[r2SCAN+rVV10] Ba3Si2N2 (P21/m): plasma energy = 1.92 eV, square root of the mean-square Fermi velocity = 4.10 ×10⁵ m/s, ρ0 × λ = 55.0 ×10⁻¹⁶ Ω m², lowest plasma frequency ωp = 0.39 eV, plasma frequency along the direction where it is highest = 3.22 eV, electrical resistivity times electron mean free path (ρ·λ) for transport along the best axis = 19.4 ×10⁻¹⁶ Ω m²
[r2SCAN] Er3Ru4Si12 (Cmce): plasma energy = 1.92 eV, square root of the mean-square Fermi velocity = 3.44 ×10⁵ m/s, ρ0 × λ = 49.7 ×10⁻¹⁶ Ω m², lowest plasma frequency ωp = 1.90 eV, plasma frequency along the direction where it is highest = 1.93 eV, electrical resistivity times electron mean free path (ρ·λ) for transport along the best axis = 48.9 ×10⁻¹⁶ Ω m²